BaCuO₂ [P4/nmm, No. 129] | BEEF-vdW (remark: doubtful) | volume: 15 Å³/atom
Cd₃Hg₂Zn₃S₈ [P3m1, No. 156] | r2SCAN | volume: 23 Å³/atom
Y₆ScInN₈ [P2/m, No. 10] | LDA | theoretical smallest direct gap: 0.367 eV
YNi₄InAl₂ [R3̄m, No. 166] | r2SCAN | density: 6.553 g/cm³ | mean distance to the nearest neighbour: 2.487 Å | lattice constant a: 4.082 Å | lattice constant c: 25.94 Å | mean distance from the In site to its 8 nearest neighbours: 2.695 Å
ScIrAl [P6̄2m, No. 189] | r2SCAN | formation energy: -1.0 eV/atom
MoCo₅ [Cmmm, No. 65] | r2SCAN | density of states within about 0.2 eV of the Fermi level: 0.926 states/eV per atom | spin polarisation near the Fermi level: -40.03 % | largest spin moment on one atom: 1.634 μB
Mg₃HfRh₈ [P3m1, No. 156] | MS-B86bl (remark: doubtful: it includes the strain energy of another functional's geometry) | formation energy: -0.4 eV/atom
In₇P₂As₃Sb₂ [R3m, No. 160], +1.5% uniaxial strain along [0001] | PBEsol | theoretical band gap: 0.0 eV
MgIr₂Si₂ [Pmmn, No. 59] | HSE06 | density of states within about 0.2 eV of the Fermi level: 0.237 states/eV per atom
Cs₃SF [Pm3̄m, No. 221] | HSE06 | theoretical smallest direct gap: 2.926 eV | median energy of the optical transitions: 7.492 eV
MgZn₃STe₃ [Amm2, No. 38], -2% uniaxial strain along [100] | r2SCAN | hole mass (harmonic mean over directions): 0.305 m_e | energy relative to the unstrained cell: 2.304 meV/atom | uniaxial stress, positive in tension: -1.312 GPa
Ta₂NbW₅ [Cmmm, No. 65] | SOGGA | density of states within about 0.4 eV of the Fermi level: 0.521 states/eV per atom | energy relative to the I4/mmm order: 6.364 meV/atom
W₂Co₃PtNi₂ [Pmm2, No. 25], +1.5% uniaxial strain along [001] | HSE06 | density of states within about 0.2 eV of the Fermi level: 0.436 states/eV per atom | energy relative to the unstrained cell: 1.653 meV/atom | uniaxial stress, positive in tension: 2.799 GPa
V₂Ti₃Si₄ [P2₁/c, No. 14], +0.75% biaxial strain in the (001) plane | PET-OMat-S (machine-learned potential) | volume: 15 Å³/atom
VSiP [P4/nmm, No. 129] | r2SCAN | density of states within about 0.2 eV of the Fermi level: 0.180 states/eV per atom | shear modulus (Hill average): 123.5 GPa | Young's modulus (Hill average): 299.2 GPa | elastic constant C11: 355.6 GPa | elastic constant C12: 94.12 GPa | elastic constant C13: 58.18 GPa
S₈O [Pca2₁, No. 29], at 2 GPa | rev-vdW-DF2 | theoretical smallest direct gap: 1.891 eV
Mg₆Te₅Se [C2/m, No. 12], -1.2% uniaxial strain along [010] | HSE06 | volume: 25 Å³/atom
CuBiTe3 [Cmc21] | r2SCAN | theoretical smallest direct gap: 0.564 eV
V₃MnGa₂C₂ [P3̄m1, No. 164], P-3m1 order with 17% unlike pairs | PET-OMat-S (machine-learned potential) | volume: 12 Å³/atom
TiNi4Pt [F-43m], at 10 GPa | vdW-DF3-opt2 | density of states within about 0.2 eV of the Fermi level: 0.952 states/eV per atom
Ag₂CuInS₄ [Ama2, No. 40] | r2SCAN | density: 4.955 g/cm³ | mean distance to the nearest neighbour: 2.371 Å | lattice constant a: 7.926 Å | lattice constant b: 8.064 Å | lattice constant c: 10.96 Å
post-perovskite MgGeO3 [Cmcm], at 4 GPa | PBEsol | electron effective mass: 0.29 m_e
Y₂AuZn [Fm3̄m, No. 225] | SCAN+rVV10 | formation energy: -0.8 eV/atom
Na₂CO₃ [P2₁/m, No. 11] | TASK (remark: doubtful) | hole mass (harmonic mean over directions): 5.874 m_e